NbGaBa₂O₆ [Fm3̄m], -3% (111) biaxial strain / GGA-PBEsol / E(ε) − E(0) 27.19 meV atom⁻¹ / average in-plane stress (tensile positive) -11.72 GPa
Al₅N₃As₂ [R3m] / GGA-PBEsol / mean atomic volume 14.1 Å3/atom